{"formula": "Ru(C2H5)Cp(CO)2 adsorbed on Ru(10-15) precovered with 8.9 NH per nm²", "case": "1.69 nm² surface supercell", "xc": "optB88-vdW//rev-vdW-DF2", "remark": "the same calculation in rev-vdW-DF2 missed its lab check on clean surfaces", "adsorption energy (negative if bound) [eV]": -1.55}
{"formula": "substrate-free SnO2 film (tetragonal rutile, P42/mnm) with (100) orientation and 6 layers of cations", "case": "2×1 lateral supercell (A = 30 Å²), top and bottom surfaces each carrying 2 NH3", "xc": "r2SCAN+rVV10", "remark": "the same calculation in HSE06 missed its lab check; sensitive to the arrangement of H; the k-mesh can miss a band edge", "ionisation energy (from the bulk band edge, mean of both faces) [eV]": 4.86}
{"formula": "aqueous cleavage of the Si-H bond of SiH(SiH3)2-H (a cluster model of silicon) by HO2⁻ (keeping its O-O bond)", "case": "associative pathway, 3 additional explicit waters, etchant concentration 1 mol/L", "xc": "ωB97M-V/C-PCM//B3LYP-D4", "remark": "this method missed its lab check", "Gibbs energy barrier at 25 °C (largest rise from the reactants or any minimum reached first) [kJ/mol]": 69.0, "log10 of the Eyring rate per bond in s⁻¹ (25 °C, 1 mol/L of etchant)": 0.7}
{"formula": "gas-phase ion-pair formation e⁻ + Ru(CO)4(NCMe) → Ru(CO)3(NCMe)⁻ + CO⁺ + e⁻", "case": "NCMe: acetonitrile", "xc": "r2SCAN-D4//ωB97X-D3(BJ)", "remark": "not checked against measurements", "thermochemical threshold energy at 0 K [eV]": 14.14}
{"formula": "4H-SiC", "case": "vacancy-Al pair (VC–AlSi), 4H, charge state 0, S = 1/2, hexagonal C and quasi-cubic Si sites, approximately Cs symmetry", "xc": "r2SCAN on HSE06 geometries", "net spin on all the Al atoms [electrons]": 0.02, "net spin on all the C atoms [electrons]": 0.25, "net spin on all the Si atoms [electrons]": 0.73}
{"formula": "non-polar orthorhombic HfO2 (space group Pbcn) co-doped with 3.12 cat.% La and 3.12 cat.% Ta", "case": "cell and ions relaxed to zero stress, single Hf30LaTaO64 SQS cell", "xc": "DFT (r2SCAN)", "remark": "not checked against measurements", "shortest edge of the pseudocubic cell [Å]": 4.925, "middle edge of the pseudocubic cell [Å]": 5.234, "longest edge of the pseudocubic cell [Å]": 5.747}
{"formula": "gas-phase ligand exchange Cu(acac)2 + SiH2Cl2 → CuH(acac) + SiHCl2OC(CH3)(CHC(CH3)(O))", "case": "acac: acetylacetonate", "xc": "transition-state theory with Eckart tunneling on ωB97M-V//ωB97X-D3(BJ)", "remark": "not checked against measurements", "log10 of the reaction probability per collision (100 °C, high-pressure limit)": -12.8, "log10 of the reaction probability per collision (200 °C, high-pressure limit)": -11.4, "log10 of the reaction probability per collision (300 °C, high-pressure limit)": -10.6, "log10 of the reaction probability per collision (400 °C, high-pressure limit)": -9.9}
{"formula": "gaseous AlCl3(NHMe2)⁻", "case": "doublet, anion of: trichloro(dimethylamine)aluminium", "xc": "ωB97X-D3(BJ)", "remark": "the ion is at best metastable", "Hirshfeld charge on the Al atom [e]": 0.12, "least positive Hirshfeld charge on one Cl atom [e]": -0.44, "most positive Hirshfeld charge on one Cl atom [e]": -0.36, "Hirshfeld charge on the dimethylamine ligand [e]": 0.08, "Hirshfeld spin population on the Al atom": 0.67, "lowest Hirshfeld spin population on one Cl atom": 0.05}
{"formula": "antipolar Pbca-Hf0.5Zr0.5O2 with 9.38% of the host cations replaced by calcium and 4.69% of the oxygen sites left vacant to compensate", "case": "cell and ions relaxed to zero stress, single Zr15Hf14Ca3O61 SQS cell", "xc": "DFT (r2SCAN)", "remark": "not checked against measurements; a more distorted form of the stress-free polar phase is lower", "energy relative to the polar Pca21 phase [meV per formula unit]": -36.1}
{"formula": "bare TiN(100)", "case": "(3-aminopropyl)triethoxysilane adsorbed, 1.16 nm² cell, gas at 10 Pa", "xc": "transition-state theory on rev-vdW-DF2//r2SCAN+rVV10", "remark": "not checked against measurements; crowded by its periodic images", "log10 of the equilibrium fractional coverage by the intact molecule, ignoring reactions (250 °C)": 0.0}
{"formula": "adsorbate-free Al(111)", "case": "C atom (bonded to H and 2 C; one of 5 alike) of intact adsorbed aniline, adsorbed at a surface density of 0.91 × 10¹⁴ per cm²", "xc": "PBEsol ΔSCF on r2SCAN+rVV10 geometries", "remark": "not checked against measurements", "core-level C 1s binding-energy shift (relative to C bonded to H and 2 C in gaseous aniline, 1.39 and 1.39 Å from its heavy neighbours, after adding the adsorbate-free surface's work function) [eV]": -1.22}
{"formula": "amorphous Al2O3 on amorphous InGaZnO4", "case": "O vacancy (charge 0; 6.4 Å into the amorphous InGaZnO4 from the interface; nearest its centre are In at 1.8 Å, Zn at 1.9 Å and In at 2.0 Å) in a stack", "xc": "PBEsol on HSE06 geometries", "remark": "atoms' shifts narrowly missed their lab check; one small model of the interface", "initial-state O 1s binding-energy shift caused by the defect (one atom 3.7 Å from the defect's centre) [eV]": 0.05, "initial-state Ga 2p binding-energy shift caused by the defect (one atom 3.7 Å from the defect's centre) [eV]": 0.35, "initial-state O 1s binding-energy shift caused by the defect (one atom 3.8 Å from the defect's centre) [eV]": 0.13, "initial-state O 1s binding-energy shift caused by the defect (one atom 3.9 Å from the defect's centre) [eV]": 0.13}
{"formula": "cubic BAs", "sg": "F-43m", "case": "P substituting for B (PB), neutral defects at 1e20 cm⁻³", "xc": "HSE06 (partly with r2SCAN force constants) + T-matrix and Boltzmann transport", "remark": "the same calculation in r2SCAN missed its lab check; rough, as its electronic state depends on the k-points; the force constants are rough", "lattice thermal conductivity at 300 K (with only the defect's mass change) [W/(m K)]": 807, "lattice thermal conductivity at 300 K (with only the defect's force-constant change) [W/(m K)]": 102}
{"formula": "bare W(110) against amorphous Si3N4 having 4.3 NH2 and 4.3 NH sites per nm²", "case": "initial uptake of tris(tert-butoxy)(hydroxy)silane with no inhibitor, at 10 Pa precursor", "xc": "transition-state theory on r2SCAN+rVV10 (no better than guessing on published processes)", "remark": "this method missed its lab check on sticking probabilities; first steps on ideal surfaces, not a film's selectivity; one patch of a glass that a learned potential made; the slab has a lower form; this approach missed its lab check on selectivity; uptake on Si3N4 may be too low", "log10 of the uptake rate on W(110) over that on Si3N4 (250 °C)": 3.5}
{"formula": "SiH2F2 adsorbate on NiSi2(111), Si-terminated", "xc": "rev-vdW-DF2", "F-Si bond length within the adsorbate [Å]": 1.60, "Si-H bond length within the adsorbate [Å]": 1.48}
{"formula": "In9Ir2Ba", "sg": "P6/mmm", "case": "r²SCAN geometry", "xc": "DFT (PBEsol)", "ballistic conductance per area (across the (0001) plane) [×10¹⁵ S/m²]": 0.203, "ballistic conductance per area (across the (10-10) plane) [×10¹⁵ S/m²]": 0.156, "ballistic conductance per area (across the (11-20) plane) [×10¹⁵ S/m²]": 0.156, "ballistic conductance per area (across the (10-11) plane) [×10¹⁵ S/m²]": 0.193}
{"formula": "the aqueous oxidation of the Si-Ge bond of Si(OSiH3)(GeH3)2-GeH3 (a cluster model of SiGe under its native oxide) by H2O2", "case": "3 further explicit waters, etchant at 1 mol/L, multistep oxidation", "xc": "PBE0-D3(BJ)/SMD//B3LYP-D4", "remark": "this method missed its lab check", "Gibbs energy of the reactant complex relative to the separated reactants (25 °C) [kJ/mol]": 28.1, "Gibbs energy of the intermediate relative to the separated reactants (adduct, 25 °C) [kJ/mol]": 84.5, "Gibbs energy of the second transition state relative to the separated reactants (Ge-O forms, Si-Ge breaks, O-O breaks and 2 H transfers, 25 °C) [kJ/mol]": 88.2, "Gibbs energy of the product complex relative to the separated reactants (25 °C) [kJ/mol]": -404.4}
{"formula": "dissociative electron attachment to gas-phase Y(NH2)2 forming NH2⁻ and Y(NH2)", "xc": "CCSD(T)//ωB97X-D3(BJ)", "remark": "not checked against measurements", "thermochemical threshold energy at 0 K [eV]": 2.83}
{"formula": "β-Si3N4", "sg": "P63/m", "case": "Sb on N's site, charge -1, spin 1/2, on the N site with 3 Si at a mean 1.74 Å, about Cs symmetry, nucleus: Si with 4 N at 1.68 to 1.75 Å, 3.1 Å from the atom with the most spin, mean of 2 alike", "xc": "r2SCAN on HSE06 geometries", "remark": "this charge is never the stable one", "net spin on the atom (in its Voronoi cell) [electrons]": 0.031}
{"formula": "SnPtCa", "sg": "Pnma", "case": "r2SCAN-relaxed structure, b < a < c", "xc": "r2SCAN + spin-orbit coupling", "ballistic conductance per area (across the (111) plane) [×10¹⁵ S/m²]": 0.384}
{"formula": "the bcc Mo(110) / Sc-terminated C15 Al2Sc(111) junction", "case": "listed from the bottom up, matched at 14:4 surface cells, strained by up to 1.9%, close-packed rows parallel", "xc": "DFT (r2SCAN)", "remark": "this method missed its lab check; an idealized interface", "work of adhesion (between the lower Mo and the upper Al2Sc) [J/m²]": 3.05}
{"formula": "the aqueous conversion of [Si(C2O4)2(OH)(H2O)]⁻ (octahedral, singlet, ligand bound by 4 carboxyl O) to [Si(C2HO4)(C2O4)(OH)2]⁻ (trigonal bipyramidal, singlet, ligand bound by 3 carboxyl O, protonated at carboxyl O)", "case": "balanced by liquid water; ligand, in any protonation state: oxalate", "xc": "ωB97M-V/SMD//B3LYP-D4 with no outer waters", "remark": "not checked against measurements", "standard Gibbs energy change at 25 °C [kJ/mol]": 11.3}
{"formula": "gaseous ZnHEt", "case": "name: ethylhydridozinc", "xc": "ωB97M-V without VV10//ωB97X-D3(BJ)", "dipole moment [D]": 0.56}
{"formula": "orthorhombic NiSi", "sg": "Pnma", "case": "interstitial B (B_i), at the lowest point of the migration energy curve", "xc": "DFT (r2SCAN)", "remark": "a rival form or path lies close; not checked against measurements", "lowest principal value of the elastic dipole (positive if it expands the crystal) [eV]": 3.7, "middle principal value of the elastic dipole (positive if it expands the crystal) [eV]": 7.3, "highest principal value of the elastic dipole (positive if it expands the crystal) [eV]": 9.0}
{"formula": "the reaction Mo((CH3)3CN)2(N(CH3)2)2(g) + 3/4 NH3(g) → Mo(s) + 5/2 CH3C(CH3)NH(g) + 2 HN(CH3)2(g) + 1/4 CH3CN(g)", "xc": "r2SCAN+rVV10//rev-vdW-DF2", "remark": "this method missed its lab check, putting depositions too far uphill", "electronic reaction energy [eV]": 1.99, "reaction free energy with each gas at 1 bar (200 °C) [eV]": -0.58, "reaction free energy with each gas at 1 bar (300 °C) [eV]": -1.08, "reaction free energy with each gas at 1 bar (400 °C) [eV]": -1.58}
{"formula": "low-density amorphous structure of InGaZnO4 at 4.75 grams per cubic centimetre", "case": "Ga atom (bonded to 4 O; 3.70 Å from the defect) at interstitial H (charge -1; as a hydroxyl; nearest metals Zn at 2.5 Å, Zn at 2.5 Å, Zn at 3.2 Å, Ga at 3.6 Å and In at 3.6 Å)", "xc": "LAK on r2SCAN geometries", "remark": "such values missed their lab check; a learned potential made the glass; metals trap two of the electrons, and in HSE06 such forms are almost never as stable as charge +1", "quadrupole coupling C_Q of ⁷¹Ga [MHz]": -23.6}
{"formula": "isolated slab with 6 metal-atom layers built from bulk P21/c Hf0.5Zr0.5O2 in the (-111) orientation", "case": "Hf and Zr in alternate planes, bare, doped with 1 Ti for Hf per 44 Å² cell, dopants in the second cation layer", "xc": "r2SCAN+rVV10", "remark": "not checked against measurements", "mean effective coordination number of Ti": 5.5, "mean bond length of Ti [Å]": 1.998, "mean Bader charge of Ti [e]": 2.33, "mean change in the bond vectors far from the dopants [Å]": 0.01}
{"formula": "aqueous [Ti(C5HF6O2)(OH)3(H2O)] complex", "case": "octahedral, singlet, ligand bound by 2 carbonyl O; ligand, in any protonation state: hexafluoroacetylacetonate", "xc": "ωB97M-V/SMD//B3LYP-D4 with 12 explicit outer waters", "total intrinsic atomic orbital charge on the outer waters [e]": 0.13}
{"formula": "ordered In0.75Al0.25As", "sg": "P-43m", "case": "F substituting for As (FAs), alloy with an ordered atomic arrangement", "xc": "DD-RSH-CAM", "highest stable charge [e]": 2, "lowest stable charge [e]": 0.00}
{"formula": "0°-aligned SnS2-on-HfS2 heterobilayer with AbC-BcA stacking order", "case": "bottom-up stacking notation, uppercase anions, strained into a commensurate 1×1 cell", "xc": "rev-vdW-DF2", "remark": "not checked against measurements", "valence band maximum relative to the vacuum above [eV]": -6.645, "conduction band minimum relative to the vacuum above [eV]": -5.527}
{"formula": "initially clean monoclinic ZrO2(-111) with 6.8 O per nm² each replaced by 2 Br", "case": "reaction O(surface) + 2 HBr(g) → 2 Br(surface) + H2O(g), surface unit cell of 1.33 nm²", "xc": "HSE06//r2SCAN+rVV10", "remark": "not checked against measurements; a rebuilt layer, which a real surface needn't reach", "mean reaction energy (from zero up to this coverage) [eV]": -0.48, "mean reaction energy (from 5.3 per nm² up to this coverage) [eV]": 0.33}
{"formula": "rock salt AlN with Zn on 8.33% of the cation sites and Hf on 8.33% of the cation sites", "case": "stress-free, one quasi-random Al40Zn4Hf4N48 cell", "xc": "HSE06 on r2SCAN+rVV10 geometries", "remark": "the same calculation in r2SCAN+rVV10 missed its lab check", "energy relative to the wurtzite phase [meV per formula unit]": 283.2}